Computed values

HSEsol predicts that HfO8Ti2Zr (P-4m2) (-2.4% biaxial strain in (110), no Poisson relaxation) has a computed Eg^dir of 3.913 eV.
PW91 predicts that O8SnTi3 (R-3) has a computed Eg^dir of 1.884 eV.
As measured, AgBr (phase not stated) has a smallest direct gap of 4.44 eV (4.2 K, exciton peak plus binding energy, optical absorption). GW (G₀W₀@PBE) gives rock-salt AgBr a computed Eg^dir of 3.648 eV.
HSE06@PBE gives LiNbO6RbTa (R3m) a computed Eg^dir of 4.253 eV.
HSE06@PBE predicts that ordered Ge0.5Si0.5C (R3m) (constrained to the SnSiC2 lattice) has a computed Eg^dir of 3.582 eV.
PBE+SOC predicts that ordered Si0.5Ge0.5 (Pmm2) (biaxially strained by +0.8% in the (001) plane) has a computed Eg^dir of 0.532 eV.
PBE0 gives WMo2Si6 (C222) (-2.4% uniaxial strain along [001], other dimensions held) a computed Eg^dir of 1.669 eV.
mBJ predicts that CdZrO3 (R3c) (+1% biaxial strain in the (10-10) plane) has a computed Eg^dir of 4.581 eV.